According to RPBE ΔSCF on r²SCAN+rVV10 geometries, a surface Ru atom (bonded to 6 Al and 4 Ru, and to O of the adsorbate; 0.1 Å above the adsorbate-free surface's top heavy atom) beside intact adsorbed WOCl4 on RuAl(110) (clean surface) (adsorbate coverage of 1.00 per nm²) (remark: its lab check passed, but had no case like this; at best metastable, as a reacted form is lower) has an EB(Ru 3d5/2) − EB(substrate Ru 3d5/2) of 0.02 eV.